Calculated properties

r2SCAN gives Ta₃Mo in #51 a ΔE_f of -0.1 eV per atom.
optB88-vdW gives a 2D sheet of PtSSe in #8 (1 monolayer) (remark: doubtful) an E_vac − E_CBM of 4.2 eV.
rev-vdW-DF2 predicts that a sheet of ScSbS3 in P21/m (2 layers) has a cleaving energy of 0.3 J/m2.
PET-MAD-S 1.6 (machine-learned potential) gives Nb₅Mo₄ in #164 a bulk modulus B of 145 GPa.